anion dissociation (TeO2(OH)⁻ → TeO(OH) + O⁻, gas phase); ωB97M-V//ωB97X-D3(BJ) (remark: not checked against measurements); energy of dissociation at 0 K 5.00 eV
the gas-phase dissociation P(NH2)⁺ → P⁺ + NH2; ωB97M-V//ωB97X-D3(BJ) (remark: not checked against measurements); energy of dissociation at 0 K 6.10 eV
gas-phase dissociation AlH2(NEt2)⁺ → AlH(NEt2) + H⁺; ωB97M-V//ωB97X-D3(BJ) (remark: not checked against measurements); energy of dissociation at 0 K 9.27 eV
the gas-phase dissociation (CF3)2CHOH⁺ → CF3CH(CF2)OH⁺ + F, parent molecule: hexafluoroisopropanol; ωB97M-V//ωB97X-D3(BJ) (remark: not checked against measurements); energy of dissociation at 0 K 2.26 eV